Simulation summary

Task: estimate the collision theory for hard spheres 5 Å across result for the vapor-phase ligand metathesis of RhCl(CO)₂ with Al(CH₃)₃ giving Rh(CH₃)(CO)₂ and Al(CH₃)₂Cl (remark: not checked against measurements; no saddle was found, and the real rate may be far lower; the pair may be trapped as a complex).
Answer: upper limit to log₁₀ k at 100 °C (high-pressure limit, k in cm³ molecule⁻¹ s⁻¹) -9.5, upper limit to log₁₀ k at 200 °C (high-pressure limit, k in cm³ molecule⁻¹ s⁻¹) -9.5, upper limit to log₁₀ k at 300 °C (high-pressure limit, k in cm³ molecule⁻¹ s⁻¹) -9.4 and upper limit to log₁₀ k at 400 °C (high-pressure limit, k in cm³ molecule⁻¹ s⁻¹) -9.4

Q: What does r²SCAN + spin-orbit coupling give for Heusler Ni2ZrGa in Fm-3m (r2SCAN structure) (remark: the lattice has imaginary phonons at 295 K in one or more functionals)?
A: The average carrier speed at the Fermi level is 3.64 ×10⁵ m/s.

Q: What does B3LYP-D4/C-PCM with no outer waters give for the [Zn(C₂H₇NO)₂(H₂O)₂]²⁺ complex in water (octahedral, singlet, ligand bound by 2 alcohol OH and 2 amine N, protonated at coordinated alcohol O ×2; ligand, in any protonation state: ethanolamine)?
A: The distance from the most positive H to its bonded O atom is 0.971 Å, the ZPE is 658.9 kJ mol⁻¹ and the zinc coordination number (CN) is 6.

Q: What does DFT-HSE06 give for an O vacancy with added H near the interface of amorphous Al2O3 on amorphous InGaZnO4 (5.1 Å into the amorphous Al2O3 from interface 2) (remark: one site in one model; shallow levels aren't counted; the passivant doesn't stay bonded at the defect; includes a wider rearrangement of the stack; its depth differs with its charge)?
A: The stable charge state across the a-InGaZnO₄ band gap is 3 e.

Q: What does DFT-r2SCAN give for the T2-type planar fault (I3) lying on (0001) in AlN in P6₃mc (remark: not checked against measurements)?
A: The planar fault energy is 210 mJ/m² and the unrelaxed fault energy is 223 mJ/m².

Task: estimate the r²SCAN with HSE06 band edges result for molybdenum substituting for copper (Mo(Cu)) in cuprite Cu₂O (remark: a charge may not be stable).
Answer: most positive stable charge 2 e

Q: What does LAK ΔSCF on r²SCAN geometries give for a Zn atom (neighbours O at 1.97, 2.00, 2.09 and 2.19 Å; H at 1.82 Å; nearest metal In at 3.02 Å; 1.82 Å from the defect) at an O vacancy holding two H (charge 0; as two H on metals; the missing O was bonded to 1 In and 3 Zn; nearest metals Zn at 1.9 Å, Zn at 1.9 Å, In at 2.1 Å, Zn at 2.2 Å and In at 3.6 Å) in non-crystalline In–Ga–Zn oxide with [In]:[Ga]:[Zn] = 5:1:6 (remark: not checked against measurements; a learned potential made the glass)?
A: The Zn 2p core-level binding energy shift relative to the Zn average in the defect-free film is -0.13 eV.

Task: estimate the B2GP-PLYP-D3(BJ)//ωB97X-D3(BJ) result for gaseous Mo(O)Et (name: ethyloxomolybdenum) (remark: not checked against measurements; a ground state's spin is unsure; spin-contaminated).
Answer: adiabatic electron affinity 0.93 eV and VDE (anion) 0.94 eV

Q: What does PBEsol ΔSCF on r²SCAN+rVV10 geometries give for a Co atom (bonded to 7 C) of intact adsorbed CoCp(CO)2 on bare α-Al2O3(0001) (coverage 0.73 per nm²) (remark: its lab check passed, but had no case like this; its calibration, in a metal, may not carry over; less sure, as electrons probably drifted into a level that the hole pulls down; less sure for a transition metal in a compound)?
A: The BE(Co 2p3/2) relative to E_vac of the surface prior to adsorption (single-line experimental calibration) is 786.95 eV.

Task: estimate the scalar-relativistic MP2 result for a neutral Cr atom interacting with a neutral La atom in vacuum (lowest electronic state found, head-on collision, vs. center-of-mass energy) (remark: not checked against measurements; far from CCSD(T), as second order isn't enough).
Answer: r_min(E = 10 eV) 1.480 Å and r_min(E = 30 eV) 1.314 Å

Task: estimate the DD-r²SCAN result for F on O's site next to Ti on Hf's site in monoclinic HfO2 in P21/c (in its lowest form at each charge) (remark: not checked against measurements).
Answer: relaxation volume at charge +1, Fermi level at the top of the valence band -5.8 Å³, relaxation volume in charge state +1 with the Fermi level at the conduction band minimum -4.5 Å³, change in formation energy per unit tensile biaxial strain in the (001) plane for charge state +1 with the Fermi level at the valence band maximum 120 meV/% and strain derivative of the defect formation energy under uniaxial tension along [100], charge state +1, Fermi level at the VBM 59 meV/%

Q: What does r²SCAN-D4//ωB97X-D3(BJ) give for gaseous Mo(MeCp)(CO)2 (name: dicarbonyl(methylcyclopentadienyl)molybdenum)?
A: The E_elec(S = 3/2) − E_elec(S = 1/2) is 0.24 eV.

Task: estimate the r²SCAN+rVV10 result for Bi adatom defect on a suspended 1T-SnSe₂ monolayer (remark: such values missed their lab check).
Answer: transition level ε(+2/+1) measured from the VBM -0.26 eV, transition level ε(+2/+1) measured down from the CBM 1.36 eV and vacuum-aligned ε(+2/+1) -6.59 eV

Task: estimate the transition-state theory on ωB97M-V//r²SCAN+rVV10 result for the reaction O-H* + MoOCl4 → O-MoOCl3* + HCl on amorphous Ta₂O₅ surface with an OH density of 4.7 nm⁻² (surface cell area 1.27 nm², p = 10 Pa) (remark: r2SCAN+rVV10 missed its lab check on sticking probabilities; a lower path may exist; a proton moves first, over the path's highest saddle; includes a surface proton's move; one patch of a glass that a learned potential made; other bonds change too; the slab has a lower form).
Answer: Arrhenius activation energy at 250 °C, relative to the adsorbed state 0.29 eV and decadic logarithm of the rate coefficient in s⁻¹ for reaction out of the adsorbed state at 250 °C 9.7

Task: estimate the detailed balance with unit sticking on rev-vdW-DF2 result for Ni(Me-amd)2 adsorbed on Ni-terminated δ-Ni2Si(100) (axes b < a < c) (Me-amd: N,N'-dimethylacetamidinate) (remark: this method missed its lab check on binding energies).
Answer: lg(k_des/s⁻¹) at T = 200 °C -24.0, lg(k_des/s⁻¹) at T = 300 °C -16.1 and lg(k_des/s⁻¹) at T = 400 °C -10.6

Q: What does rev-vdW-DF2 give for CHC(O)O* + O* → CC(O)O* + OH* on Mo(110) (remark: this method missed its lab check)?
A: The activation energy relative to the separately adsorbed reactants is 1.40 eV.